First-principles data

r2SCAN gives Sb4SSe5 [C2/m] a unit-cell edge length a of 18.40 Å, a b of 4.050 Å, a lattice constant c of 7.961 Å, a crystal density of 5.208 g cm⁻³, an average nearest-neighbor distance ⟨dNN⟩ of 2.651 Å and a β (conventional cell) of 100.8 °. r2SCAN gives Al1 Ni2 [Pnma] a crystal density of 7.124 g cm⁻³, an average nearest-neighbor distance ⟨dNN⟩ of 2.415 Å, a unit-cell edge length a of 4.935 Å, a b of 3.728 Å, a lattice constant c of 7.317 Å and a mean distance between the nickel site and the 13 closest atoms of 2.566 Å. PET-OMat-S (machine-learned potential) predicts that Co2Cu4Al [C2/m] has a bulk modulus B0 of 146 GPa. TASK predicts that In1 Rb1 S2 [R-3m] has an average electron effective mass of 0.47 m_e. PBEsol gives Be2 Cd5 S8 Zn1 [C2] a calculated VBM–CBM gap of 1.8 eV. SCAN+rVV10 gives Ca8 Ni3 Pb1 [Pm] a mean density of states in a window of roughly ±0.4 eV centred on EF of 0.825 states/eV per atom. PBEsol gives Pd4Ag2ZnGa [P4/mmm] (on the lattice of Pd4Ag2ZnHg) a bulk modulus B0 of 117 GPa. PBEsol gives NiSi2 [Fm-3m] (-1.5% biaxial strain in the (001) plane) a lowest optical phonon frequency at Γ (imaginary shown as negative) of 311.4 cm^-1. MACE-MPA-0 (machine-learned potential) predicts that Ca2 O4 Tc1 [I4/mmm] has a mean atomic volume of 13 Å³/atom. r2SCAN gives CsKAu2Cl8 [C2] a mean atomic volume of 30 Å³/atom. HSE06 predicts that 2H-AlP has a calculated lowest direct band-gap energy E_dir of 3.249 eV. Experimentally, AlP (F-43m) has a smallest direct gap of 3.6 eV (298 K). r2SCAN predicts that Al1 Au1 O2 [Pna2₁] has an average electron effective mass of 0.98 m_e. rVV10 gives Mn1 Se4 Sn1 [P2/m] (ferromagnetic alignment) a magnetic moment per atom of 0.5 μB per atom. HSE06+D3(BJ) predicts that C₂₂H₁₂N₂O₂S [P-1] has a calculated lowest direct band-gap energy E_dir of 1.545 eV. MS2 predicts that Co1 Pd2 Zr1 [P4/mmm] has a mean atomic volume of 15 Å³/atom. PBEsol gives Pb1 S1 Se1 Sr1 [R3m] (using the SrCaSSe cell parameters) an average nearest-neighbor distance ⟨dNN⟩ of 2.935 Å and a mean distance between the lead site and the 6 closest atoms of 2.969 Å. PBEsol gives Y2ScInN4 [Cmmm] a unit-cell edge length a of 6.648 Å, a b of 9.471 Å, a lattice constant c of 3.350 Å, a crystal density of 6.197 g cm⁻³ and an average nearest-neighbor distance ⟨dNN⟩ of 2.316 Å. BEEF-vdW predicts that Ag1 Hf2 N3 [P-3m1] (remark: without LO-TO splitting) has a highest Γ-point phonon frequency of 613 cm^-1. SevenNet-l3i5 (machine-learned potential) gives Be1 Na2 P2 Pb1 [P3m1] a G_VRH of 17.50 GPa, an E_Hill of 45.21 GPa, a stiffness matrix element C11 of 86.41 GPa, a stiffness matrix element C12 of 32.26 GPa, a stiffness matrix element C13 of 16.23 GPa and a stiffness matrix element C33 of 45.36 GPa. SCAN predicts that N3 Ti2 Y1 [I4/mmm] (+2% (001) biaxial strain) (remark: doubtful: the average over energy may be far from the value at the Fermi level itself, and can even change the other way) has a mean density of states in a window of roughly ±0.2 eV centred on EF of 0.410 states/eV per atom. HSE06+D3 predicts that Ga1 In3 Se2 Te2 [R3m] (+1.2% (0001) biaxial strain) has a mean atomic volume of 32 Å³/atom. HSE06 gives Ta2NbRe4 [C2/m] a mean density of states in a window of roughly ±0.2 eV centred on EF of 0.424 states/eV per atom. r²SCAN+rVV10 gives HfMn2Ni9 [P4/mmm] a magnetic moment per atom of 0.9 μB per atom. LDA predicts that Ag1 Cu7 [Fm-3m] (using the Pd₇Ag cell parameters) has a bulk modulus B0 of 48 GPa. LDA predicts that Al1 Pt1 Rh1 Ru1 [F-43m] has a calculated VBM–CBM gap of 0.0 eV. rev-vdW-DF2 predicts that PbCO3 [Pmmn] has a ΔEf of -1.4 eV/atom. When PbCO3 (orthorhombic, Pnma) is measured, the formation enthalpy is -699.1 kJ/mol (298 K). PBEsol gives Co8 Fe1 Pt3 [P2/m] a mean distance between the cobalt site and the 12 closest atoms of 2.553 Å. PBEsol predicts that As1 Cs1 Mg4 N2 [P4/mmm] has a mean atomic volume of 20 Å³/atom. SevenNet-l3i5 (machine-learned potential) predicts that As1 Na1 Zn1 [P6₃/mmc] has a mean atomic volume of 22 Å³/atom. r2SCAN predicts that Fe6GeO8 [Fm-3m] (at 6 GPa) has a unit-cell edge length a of 8.859 Å, a crystal density of 5.118 g cm⁻³, an average nearest-neighbor distance ⟨dNN⟩ of 1.880 Å and a mean distance between the iron site and the 4 closest atoms of 1.863 Å. r2SCAN predicts that zincblende MgTe (at 3 GPa) has an average electron effective mass of 0.36 m_e. mBEEF predicts that Cu1 O4 Zn3 [P-43m] has a spin polarization near EF of -99.73 % and a largest on-site spin moment of 0.589 μB.